Computed values

V2Rh3Zn [P4/mmm]
functional: DFT (r2SCAN)
permittivity at 633 nm (ε1): -4.1
permittivity at 633 nm (ε2): 32

Nd$_5$Ge$_3$C [P6$_3$/mcm]
functional: DFT (r2SCAN)
permittivity at 633 nm (ε1): 6.7
permittivity at 633 nm (ε2): 15

Ti$_4$ZnGaN$_2$ [P-6m2]
functional: DFT (r2SCAN)
permittivity at 633 nm (ε1): 1.4
permittivity at 633 nm (ε2): 19

La$_2$Ag$_3$ [Fdd2]
functional: DFT (r2SCAN)
permittivity at 633 nm (ε1): -10
permittivity at 633 nm (ε2): 14

Mg$_2$Ni$_6$N [Fm-3m]
functional: DFT (r2SCAN)
permittivity at 633 nm (ε1): -2.2
permittivity at 633 nm (ε2): 12

MgPd2Al [P4/mmm]
functional: DFT (r2SCAN)
permittivity at 633 nm (ε1): -8.9
permittivity at 633 nm (ε2): 4.3

Y$_2$CoZnC [P4/mmm]
functional: DFT (r2SCAN)
permittivity at 633 nm (ε1): 2.7
permittivity at 633 nm (ε2): 16

Nb$_{12}$PdAl$_3$ [Pmmm]
functional: DFT (r2SCAN)
permittivity at 633 nm (ε1): -8.2
permittivity at 633 nm (ε2): 30

Zn$_5$Al [P4/mmm]
functional: DFT (r2SCAN)
permittivity at 633 nm (ε1): -33
permittivity at 633 nm (ε2): 7.7

La$_2$Rh$_2$Ga [Cmce]
functional: DFT (r2SCAN)
permittivity at 633 nm (ε1): 1.7
permittivity at 633 nm (ε2): 21

RhCu$_5$Zn$_6$ [Cmmm]
functional: DFT (r2SCAN)
permittivity at 633 nm (ε1): -13
permittivity at 633 nm (ε2): 9.4

La2Ga2Te [R-3m]
functional: r2SCAN+rVV10
permittivity at 633 nm (ε1): 6.2
permittivity at 633 nm (ε2): 22

La2RuAu3Al4 [P-4m2]
functional: DFT (r2SCAN)
permittivity at 633 nm (ε1): -0.29
permittivity at 633 nm (ε2): 19

Sc$_5$Pd$_2$Al$_4$ [Pbam]
functional: DFT (r2SCAN)
permittivity at 633 nm (ε1): -0.73
permittivity at 633 nm (ε2): 21

La2Cu3Si5 [Ibam]
functional: DFT (r2SCAN)
permittivity at 633 nm (ε1): -0.54
permittivity at 633 nm (ε2): 24

Hf$_2$Ni$_9$Sn [P4/mmm]
functional: DFT (r2SCAN)
permittivity at 633 nm (ε1): -6.9
permittivity at 633 nm (ε2): 33